DFT results

| Crystal | Space group | Case | Theory | Mean distance from Ga to its nearest neighbour [Å] | Mean distance from Al to its nearest neighbour [Å] |
|---|---|---|---|---|---|
| In$_{2}$AlGaN$_{2}$As$_{2}$ | Pm | superlattice, 1/1 stacking | r2SCAN | 1.959 | 1.865 |